Calculated properties

With hybrid DFT (HSE06), we obtain for LiCd2InTe2Se2 (Fmm2, orthorhombic) a calculated band gap Eg of 1.85 eV.

Calculations on NbTi2Ru3 (P4/mmm) with DFT (r2SCAN) yield a crystal density of 9.173 g/cm3, a mean nearest-neighbour distance of 2.666 Å, an a of 3.086 Å, a lattice parameter c of 9.351 Å and a mean Nb-site bond distance (CN = 14) of 2.894 Å.

With PET-OMat-S (machine-learned potential), we obtain for HfZrCr3Mo (R3m, rhombohedral) a formation energy from the elements of -0.08 eV/atom.

With DFT-PBEsol, we obtain for Ti4CN2 (I4/mmm) (remark: doubtful: two programs disagree under PBEsol) a bulk modulus K of 240 GPa.